Computed values

We ran LDA (VWN) on LaIrGe3 (I4mm) and found that its D(E) averaged from about 0.2 eV below to about 0.2 eV above EF is 0.318 states/eV per atom.